First-principles data

monoclinic HfO2, B_{Hf} center, charge state +3, B relaxed off-center, resembling an interstitial–vacancy pair; DFT (PBEsol); on-site force constant of B along the softest direction: 11.2 eV/Å²; on-site IFC of B (intermediate axis): 32.5 eV/Å²; largest eigenvalue of the on-site force-constant matrix of B: 44.3 eV/Å²